Compound  Space group  Case  Theory  Remark  Result
zinc-blende NbN  -  under 1.5 GPa pressure  rSCAN  -  density of states within about 0.2 eV of the Fermi energy 0.669 states/eV per atom; avg. Fermi velocity v_F 3.892 10⁵ m/s
rock-salt TaC  Fm3̄m, cubic  under biaxial strain of +0.8% in the (001) plane  PBEsol  -  density of states within about 0.2 eV of the Fermi energy 0.309 states/eV per atom; avg. Fermi velocity v_F 9.661 10⁵ m/s; strain energy per atom 3.759 meV/atom; mean biaxial stress (tension positive) 6.858 GPa
V₂CoAl  Immm, orthorhombic  -  PBEsol  -  density of states within about 0.2 eV of the Fermi energy 0.623 states/eV per atom; avg. Fermi velocity v_F 2.940 10⁵ m/s
Nb3SnC  Cmcm  +3% biaxial strain in the (100) plane, other dimensions held  PBEsol  doubtful  density of states within about 0.2 eV of the Fermi energy 0.718 states/eV per atom; strain energy per atom 31.82 meV/atom
TaSe2  R-3m  +1.6% biaxial strain in the (0001) plane  LDA  -  density of states within about 0.2 eV of the Fermi energy 0.612 states/eV per atom; avg. Fermi velocity v_F 4.450 10⁵ m/s
IrMn8  I4/mmm  -  r²SCAN  not the ground state; doubtful: two programs disagree under PBEsol  density of states within about 0.2 eV of the Fermi energy 1.349 states/eV per atom
PbCdSnTe₃  P3m1, trigonal  under biaxial strain of +3.6% in the (0001) plane  vdW-DF3-opt2  -  density of states within about 0.2 eV of the Fermi energy 0.046 states/eV per atom; strain energy per atom 12.83 meV/atom; mean biaxial stress (tension positive) 1.943 GPa
Os₄Pd₅  I4/mmm, tetragonal  -  AM05  -  density of states within about 0.2 eV of the Fermi energy 1.115 states/eV per atom